Computed values

formula	symmetry	method	formation energy from the elements [eV per atom]
BaLaSi2	Cmcm	PET-MAD-S 1.6 (machine-learned potential)	-0.68